Computed values

r2SCAN run on defect pyrochlore TlTaO3(331) (remark: perhaps lowered by a distortion) finished: surface energy γ = 0.9 J/m^2
r2SCAN run on Cu6Be2Si3(031) in Ibam, #72 (remark: perhaps lowered by a distortion) finished: surface energy γ = 0.8 J/m^2
r2SCAN run on Nb9Ge2Sb(10-14) in P-3c1, #165 finished: surface energy γ = 2.0 J/m^2
r2SCAN run on ZrNb9(130) in P4/m, #83 finished: surface energy γ = 2.3 J/m^2
r2SCAN+rVV10 run on Ba2AuP(010) in Cmcm, #63 finished: surface energy γ = 0.6 J/m^2
r2SCAN+rVV10 run on K2HgZn2GeTe6(112) in C2/c, #15 finished: surface energy γ = 0.3 J/m^2
r2SCAN+rVV10 run on TlLaTeSe(111) in F-43m, #216 finished: surface energy γ = 0.6 J/m^2
r2SCAN run on LaNdRhIrO6(100) in P2_1, #4 finished: surface energy γ = 1.6 J/m^2